Computed values

PBEsol gives Si: silicon with 3 C, 1 O and 1 H added, in charge state −1, structure 7e0282 an energy referenced to the starting point of -2.49 eV.

PBEsol gives SiC: 4H-SiC with 2 Cl and 1 H added, in charge state +2, structure 213afd an energy referenced to the starting point of -0.88 eV.

PBEsol gives Al2O3: α-Al2O3 with 1 Ga and 1 O added, and 1 Al removed, structure a3e594 an energy referenced to the starting point of -0.07 eV.

PBEsol predicts that InP: InP with 3 P removed, in charge state +1, structure 24fde1 has an energy referenced to the starting point of 0.52 eV.

PBEsol gives ZrO2: monoclinic ZrO2 with 1 C, 1 N and 1 H added, and 1 O removed, structure adda6c an energy referenced to the starting point of -0.94 eV.

PBEsol predicts that HfO2: monoclinic HfO2 with 1 F and 2 H added, in charge state +1, structure b6d353 has an energy referenced to the starting point of -0.47 eV.

PBEsol predicts that SiO2: α-quartz with 2 C, 1 N and 1 H added, and 2 Si removed, structure b6b00a has an energy referenced to the starting point of -0.54 eV.

PBEsol predicts that MoS2: monolayer MoS2 with 2 O and 1 H added, and 1 Mo removed, structure 8022d4 has an energy referenced to the starting point of 0.13 eV.

PBEsol predicts that Ru: the Ru(0001) surface with 3 N and 3 H added, and 1 Ru removed, structure 591b37 has an energy referenced to the starting point of 0.26 eV.

PBEsol gives WS2: monolayer WS2 with 3 W removed, structure 605451 an energy referenced to the starting point of -1.06 eV.

PBEsol gives MgO: MgO with 1 C and 2 H added, and 1 Mg removed, in charge state +2, structure 1e2c2c an energy referenced to the starting point of -6.48 eV.

PBEsol gives GaN: the GaN(10−10) surface with 1 Ga and 4 H added, structure 07ff36 an energy referenced to the starting point of -0.72 eV.